Compound & Space group & System & Theory & Remark & Result \\
\hline
amorphous In-Ga-Zn oxide (In:Ga:Zn = 10:1:1) & - & In atom (bonded to 5 O; to 6 O without the defect; 2.60 Å from the defect) at an O vacancy holding one H (charge +1; as H on metal; the missing O was bonded to 4 In; nearest metals In at 2.0 Å, In at 2.5 Å, In at 2.6 Å, In at 3.4 Å and In at 4.2 Å) & DFT-r2SCAN & such values missed their lab check, which had only other elements; a learned potential made the glass & quadrupole coupling C_Q of ¹¹⁵In 215 MHz; field-gradient asymmetry η 0.05 \\
titanium diboride & P6/mmm & $\mathrm{Ge_{B}}$ center & DFT-r2SCAN & not checked against measurements; may not be converged with the cell's size & solution energy (against bulk Ge and bulk B) 4.50 eV \\
the reaction HfH(NH2)F* → HfHF* + NH2* on Hf/N-terminated HfN(100) & - & - & r2SCAN+rVV10//rev-vdW-DF2 & this method puts whole depositions too far uphill & reaction energy (each species adsorbed separately) 0.79 eV \\
a free-standing (101) film of 6 cation layers cut from tetragonal (P42/nmc) Hf0.5Zr0.5O2 & - & indexed on a 3.6 × 3.6 × 5.2 Å cell, Hf and Zr in alternate planes, 1×2 cell, bare, doped with 2 Y for Hf and 1 O vacancy per 90 Å² cell, dopants in the middle layers & one-shot HSE06 on r2SCAN+rVV10 orbitals and geometries & not checked against measurements & solution energy (taking up bixbyite Y2O3 and giving off monoclinic HfO2) -0.231 eV per Y \\
V_O filled by two H in amorphous Ga-Zn-O, Ga:Zn = 1:5 & - & - & DFT-r2SCAN & a learned potential made the glass; not checked against measurements & standard deviation over sites of the reaction energy per H of filling the vacancy from H2 gas (charge 0 when empty and 0 when filled, Fermi level at the conduction band minimum) 0.22 eV; standard deviation over sites of the reaction energy per H of filling the vacancy from H2 gas (charge +2 when empty and 0 when filled, Fermi level at the conduction band minimum) 0.31 eV \\
solid Lu(phen)(acac)3 & - & hypothetical molecular crystal built by substitution into the Er analogue's structure, P21/c, 4 f.u. per primitive cell & r2SCAN-D4//rev-vdW-DF2 & the same calculation in rev-vdW-DF2 missed its lab check on differences between like compounds & static sublimation energy (no vibrations) 182.0 kJ/mol; sublimation enthalpy at 298 K (estimated as the static energy minus 2RT) 177.1 kJ/mol; D4 dispersion part of the static sublimation energy 103.9 kJ/mol \\
an extra Ru atom in amorphous SrTiO3 & - & mean over cells' lowest sites & HSE06 on r2SCAN geometries & not checked against measurements; a learned potential made the glass & transition level above valence band (+4/+3) 1.42 eV; transition level above valence band (+3/+2) 2.35 eV; transition level above valence band (+2/+1) 2.86 eV; transition level above valence band (+1/0) 3.32 eV \\
alpha-cristobalite SiO$_2$ (101) surface carrying 4.9 × 10¹⁴ single silanols/cm² & - & band of the Si-O stretch of OH bonded to Si (mixed with the bend of OH bonded to Si; motion of the slab's own bonds; the lower in wavenumber of 2 such; one mode per cell) at the reacting site after the step O-SiMe3* + AlMe3 → O-AlMe2* + SiMe4 (earlier: SiMe3(NMe2) binds at O-H and loses NMe2 as HNMe2), 1.6 nm² supercell & DFT-PBEsol & the product may have lower forms & mean length of the stretching bonds 1.652 Å \\
Ag at an Ru site in a-Ru$_{72}$B$_{28}$ & - & average over sites & DFT-r2SCAN & a learned potential made the glass & Bader charge of Ag -0.01 e; Bader volume of Ag 14.0 Å³; magnetic moment of Ag 0 μB; distance from Ag to its nearest atom 2.30 Å \\
a-In-Zn-O (cation ratio In:Zn = 5:1) & - & O atom (bonded to 4 In; 3.15 Å from the defect) at an O vacancy (charge +2; the missing O was bonded to 3 In; nearest metals In at 2.1 Å, In at 2.1 Å, In at 2.7 Å, Zn at 3.0 Å and In at 3.8 Å) & DFT-r2SCAN & not checked against measurements; a learned potential made the glass; without the cell's charged background, about 0.2 eV higher per unit of positive charge; with the core hole its sign may differ & initial-state O 1s binding-energy shift (relative to its element's mean in the defect-free film) 0.41 eV; initial-state O 1s binding-energy shift (relative to the same atom without the defect) 0.04 eV \\
F on S's site beside a vacancy of S in the same plane in free-standing monolayer 2H-WS2 & - & - & DFT-HSE06 & such sites, shapes and spins missed their lab check & net spin moment (charge +1) 0.0 μB; distance from the F atom to its nearest neighbour, W (charge +1) 2.17 Å; Bader charge of the F atom (charge +1) -0.74 e; net spin moment (charge 0) 1 μB; distance from the F atom to its nearest neighbour, W (charge 0) 2.21 Å; Bader charge of the F atom (charge 0) -0.74 e \\
Ti(OH)I$_3$ + H$_2$O → Ti(OH)$_2$I$_2$ + HI (gas-phase protonolysis) & - & - & transition-state theory with Eckart tunneling on ωB97M-V//ωB97X-D3(BJ) & this method missed its lab check on rates; a structure keeps a stray imaginary mode & log10 of the rate constant in cm³ molecule⁻¹ s⁻¹ (100 °C, high-pressure limit) -17.8; log10 of the rate constant in cm³ molecule⁻¹ s⁻¹ (200 °C, high-pressure limit) -16.9; log10 of the rate constant in cm³ molecule⁻¹ s⁻¹ (300 °C, high-pressure limit) -16.2; log10 of the rate constant in cm³ molecule⁻¹ s⁻¹ (400 °C, high-pressure limit) -15.7 \\